Within DFT-PBEsol, Al$_{2}$AgMn(110) surface (P4/mmm) (5.9-Å-thick slab) is found to have a maximum atom-resolved spin moment of 2.922 Bohr magnetons. Within HSE03, SrIrZn2 (R-3m) is found to have a density of electronic states g(E) within roughly 0.2 eV on either side of the Fermi level of 0.473 states/eV per atom and an avg. Fermi velocity v$_{F}$ of 5.156 10⁵ m/s. Within r2SCAN+SOC, the (11-20) surface of GeSi6C (R3m) (7.4 Å film) is found to have a calculated bandgap of 0.0 eV. Within DFT-r2SCAN, oxygen-site sulfur (S$_\text{O}$) (next to 2 Sn) in Sn$_{2}$ScBa$_{3}$O$_{9}$ (P$\bar{3}$m1) (1 out of 18) is found to have an a-axis lattice constant of 5.914 Å, a c-axis lattice parameter of 7.339 Å, an average of the 2 shortest interatomic distances from the doping site of 2.481 Å and a relative change in volume per atom of 3.850 %.